{"compound": "AlAsAu3Cd3", "space_group": "Pmm2, orthorhombic", "method": "DFT (LDA)", "N(E) within ~0.2 eV of EF [states/eV per atom]": 0.286}